Calculated properties

PBE0@PBE gives ordered Sn0.75Ge0.25O2 [No. 71] a calculated band gap of 3.06 eV.
PBE gives GeBiSbS4 [No. 119] (at 6 GPa) a calculated band gap of 0.00 eV.